Relaxed structures from a DFT study of La on Zr's site next to N on O's site in ZrO2 (P21/c); on the O site with 3 Zr at a mean 2.09 Å

They can include metastable forms, forms that only their symmetry keeps from distorting, and reference structures, such as a clean host or a free molecule. Many lattices were held, and may come from another functional. Learned potentials proposed many of the starting structures, and made any amorphous part.

A supercell with the defect (1 La, 1 N, 95 O and 47 Zr atoms, charge +3, net moment 1 μB), relaxed in HSE06:
144
Lattice="-4.2917 -10.4497 -5.2508 4.2917 -10.4497 5.2508 -11.1685 5.2249 5.2802" pbc="T T T"
Zr -3.35 -10.206 -3.695
O -4.956 -9.103 -2.728
O -4.51 -11.804 -2.467
O -4.486 -6.543 -2.515
O -7.748 -9.537 -1.894
O -2.615 -14.775 -1.841
O -2.604 -9.509 -1.843
Zr -6.055 -10.664 -1.531
Zr -6.12 -5.497 -1.531
Zr -3.81 -13.279 -1.078
Zr -8.983 -8.078 -1.09
Zr -3.842 -8.037 -1.103
O -2.079 -17.442 -0.821
O -2.112 -12.159 -0.768
O -7.262 -12.135 -0.787
O -12.452 -6.914 -0.756
O -7.304 -6.928 -0.758
O -2.179 -6.778 -0.768
O -5.374 -14.401 -0.107
O -0.213 -14.357 -0.116
O -10.54 -9.179 -0.089
O -5.394 -9.186 -0.136
O -0.312 -9.113 -0.143
O -5.505 -3.992 -0.08
O -0.238 -3.975 -0.132
O -10.529 -3.948 -0.103
O -0.058 -19.453 0.018
O -4.927 -11.719 0.134
O -10.101 -6.508 0.149
O -4.96 -6.495 0.117
O -8.176 -8.79 0.745
O -3.102 -3.527 0.7
O -3.037 -13.977 0.803
O -3.09 -8.688 0.771
O -13.232 -3.538 0.81
O -8.217 -3.535 0.813
Zr -1.337 -18.06 1.107
Zr -6.493 -12.831 1.108
Zr -1.37 -12.844 1.103
Zr -11.65 -7.626 1.133
Zr -6.511 -7.631 1.111
Zr -1.429 -7.516 1.088
Zr -11.606 -2.397 1.142
Zr -1.298 -2.478 1.174
Zr -6.555 -2.417 1.177
Zr 0.906 -15.492 1.447
Zr -4.272 -15.45 1.545
Zr -4.258 -10.222 1.503
Zr 0.577 -10.089 1.467
Zr 0.935 -5.019 1.531
Zr -4.235 0.222 1.532
Zr -9.399 -10.209 1.558
Zr -9.404 -5.032 1.554
Zr -4.284 -5.008 1.552
O -2.513 -0.934 1.712
O -2.564 -16.596 1.843
O -2.544 -11.325 1.825
O -7.716 -11.377 1.892
O -12.855 -6.147 1.893
O -2.579 -6.086 1.878
O -7.682 -0.921 1.895
O -7.748 -6.228 1.95
O -5.821 -14.326 2.521
O -10.966 -9.1 2.541
O -5.808 -9.097 2.502
O -0.872 -9.032 2.461
O -10.941 -3.912 2.544
O -5.828 -3.89 2.535
O -0.655 -3.885 2.516
O -5.812 1.334 2.527
O -0.594 -14.361 2.559
O -5.361 -6.554 2.746
O -0.225 -6.534 2.749
O -5.363 -17.017 2.771
O -5.356 -11.785 2.752
O -0.262 -11.778 2.755
O -10.494 -11.732 2.788
O -10.515 -6.569 2.795
O -10.466 -1.404 2.786
O -5.349 -1.34 2.768
N 2.442 -13.171 3.073
O 1.902 -14.399 3.291
O 1.368 -9.601 3.289
O -8.626 -14.776 3.43
O -3.479 -14.765 3.412
O -3.52 -9.567 3.424
O -8.562 -9.428 3.385
O -8.597 -4.317 3.412
O -3.466 -4.284 3.397
O -8.599 0.905 3.45
Zr -12.074 -10.66 3.744
Zr -6.895 -10.652 3.709
Zr -1.849 -10.642 3.747
Zr -12.092 -5.452 3.735
Zr -6.922 -15.892 3.757
Zr -6.925 -5.458 3.776
Zr -1.782 -5.424 3.757
Zr -11.927 -0.303 3.764
Zr -6.906 -0.22 3.774
Zr -4.642 -8.021 4.133
Zr -4.688 -13.286 4.16
Zr 0.146 -13.269 4.244
Zr -9.717 -13.217 4.172
O 2.173 -12.449 4.172
Zr -9.815 -8.039 4.194
Zr 0.425 -8.014 4.16
Zr -9.786 -2.894 4.186
Zr -4.67 -2.825 4.164
Zr -9.813 2.393 4.17
O -2.963 -12.178 4.488
O -8.107 -12.07 4.541
O -2.95 -6.936 4.471
O -8.126 -1.734 4.501
O -8.22 -6.759 4.787
O -6.221 -9.16 5.138
O -6.228 -3.972 5.14
O -1.089 -9.191 5.151
O -5.747 -6.529 5.336
O -0.66 -11.752 5.391
O -10.944 -11.651 5.388
O -5.757 -11.706 5.388
O -10.97 -6.451 5.434
O -0.638 -6.501 5.394
O -10.922 -1.289 5.399
O -5.792 -1.271 5.403
O -10.975 3.894 5.485
O -8.994 -8.846 5.989
O 1.307 -8.802 5.965
O -3.896 -8.746 6.042
O -3.879 -3.529 6.026
O -9.062 1.696 6.049
O -9.048 -3.682 6.079
Zr -7.217 -7.797 6.313
Zr -2.201 -7.621 6.387
Zr -7.333 -2.377 6.361
Zr -5.032 -10.255 6.786
Zr -5.071 -5.01 6.761
O -3.395 -6.136 7.109
O -8.559 -0.931 7.118
O -8.563 -11.35 7.195
O -6.545 -3.762 7.718
O -6.592 -9.229 7.771
O -6.297 -6.624 7.862
La -7.786 -5.183 9.067
